DFT results

Y3Ag2AuMg3 in Amm2 was studied in r²SCAN+rVV10 (remark: doubtful: it includes the strain energy of another functional's geometry), where its energy of mixing ΔE_mix (reference states: YAgMg and YAuMg, both in space group P-62m) equals -0.583 meV per atom.